Computed values

Task: estimate the ωB97X-D3(BJ) result for gaseous IrFCl2 (name: dichlorofluoroiridium).
Answer: stockholder (Hirshfeld) charge on Ir 0.37 e, stockholder (Hirshfeld) charge on F -0.20 e, lowest net atomic charge on Cl from Hirshfeld population analysis -0.09 e, maximum Hirshfeld partial charge among the Cl atoms -0.08 e, Ir Hirshfeld spin population 1.43 and F Hirshfeld spin population 0.20

Q: What does r2SCAN+rVV10 give for a shorted capacitor of wurtzite Al0.75Sc0.25N (0001) between Ti-ended TiB2(0001) electrodes (8 cation planes thick, ordered alloy with zigzag chains of the rarer cation, AlB2-type TiB2 strained to fit the film, abrupt single-domain model) (remark: this method missed its lab check; the electrode is strained by up to 6.8%; includes any change in the interface's bonding)?
A: The Δφ_Bn on switching P from pointing toward the electrode to pointing away from it is -0.47 eV, the ferroelectric modulation of the electron barrier height after scaling to a thick film (polarisation away from minus towards the electrode) is -0.46 eV and the effective screening length λ_eff is -0.017 angstrom.

Q: What does HSE06 give for a nitrogen–magnesium defect pair (N_{O}–Mg_{Si}) in low quartz (SiO₂) (charge 0, spin 1/2, about C1 symmetry, nucleus: O with 1 N at 1.34 Å and 1 Si at 1.71 Å, 1.34 Å from the atom with the most spin)?
A: The ¹⁷O A_iso is -28.7 MHz, the ¹⁷O anisotropic HFCC A_aniso (A∥ = A_iso + 2A_aniso) is -38.1 MHz, the ¹⁷O quadrupole coupling constant is -12.6 MHz, the η_EFG is 0.44, the site spin magnetisation (Voronoi-cell integration) is 0.205 electrons and the N_s↑ − N_s↓ in the atom's PAW sphere is 0.004 electrons.

Q: What does r2SCAN+rVV10 give for pseudomorphic Co on TiN(111), with a full layer of O in the places of the next N?
A: The biaxial misfit strain relative to the film's own hcp (0001) plane (tensile positive) is 21.2 %.

Q: What does B2GP-PLYP-D3(BJ)//ωB97X-D3(BJ) give for the gas-phase dissociative electron attachment e⁻ + SiMeI3 → SiMeI2⁻ + I (remark: not checked against measurements)?
A: The E_th (thermochemical, 0 K) is 0.52 eV.

Task: estimate the DLPNO-CCSD(T)/CBS//B3LYP-D4 plus ωB97M-V/SMD solvation result for the aqueous SiH₂(NH₂)-NHSiH₃ + H2O reaction (Si–N cleavage, cluster model of hydrogen-rich nitride or polysilazane) (+3 explicit H2O, pure H2O, associative) (remark: this method missed its lab check; in ωB97M-V/SMD it lies below a neighboring minimum, so is no barrier from that side).
Answer: free energy of the third activated complex (H transfer) relative to the sum of the individual reactant free energies at 25 °C 27.8 kJ mol⁻¹

Q: What does r2SCAN+rVV10 give for m-phase Hf₀.₅Zr₀.₅O₂ (P21/c), Ge dopant at 6.25% of cation sites, non-charge-compensated O vacancies at 1.56% of O sites (stress-free, Hf₁₅Zr₁₅Ge₂O₆₃ SQS supercell, one configuration) (remark: not checked against measurements)?
A: The energy difference from the polar Pca2_1 phase, E − E(Pca2_1) is -31.7 meV per formula unit.

Q: What does DD-PBE0 on HSE06 geometries give for a vacancy–vacancy defect pair (V_{O}–V_{O}) in monoclinic ZrO₂ (charge -1, spin 1/2, on the O site with 4 Zr at a mean 2.21 Å and the O site with 4 Zr at a mean 2.21 Å, about Ci symmetry, nucleus: O with 3 Zr at 2.05 to 2.13 Å, 3.66 Å from the atom with the most spin, mean of 2 alike)?
A: The ¹⁷O A_iso is -3.25 MHz, the ¹⁷O anisotropic HFCC A_aniso (A∥ = A_iso + 2A_aniso) is -1.52 MHz, the ¹⁷O quadrupole coupling constant is 0.54 MHz and the site spin magnetisation (Voronoi-cell integration) is 0.028 electrons.